Calculated properties

TiTe2 [C2/m] was studied in rev-vdW-DF2, where its energy of formation equals -0.72 eV per atom. In the lab, TiTe2 (P-3m1) shows a formation enthalpy of -50.9 kcal/mol, or -0.736 eV/atom.

ordered PbS0.5Se0.5 [P4/mmm] was studied in rSCAN, where its energy of formation equals -0.68 eV per atom.